DFT results

At the MS-PBEl level, Ti2BC [Amm2] (remark: doubtful: the cell and its end members may not have kept one structure) shows a formation energy referenced to the Cmcm phases of TiB and TiC of 154.3 meV/atom.